Computed values

| crystal | space group | system | method | calculated energy band gap [eV] |
|---|---|---|---|---|
| LaCuSi | P6̄m2 | on the lattice of LaZnSi | HSE06 | 0.00 |